First-principles data

[r²SCAN] Sr4Co3IrO12 (strontium cobalt iridium oxide) (Im-3m, No. 229): magnetic moment = 0.6 μ_B/atom
[r²SCAN] ZnSiTeO6 (P4_2nm, No. 102): magnetic moment = 0.0 μ_B/atom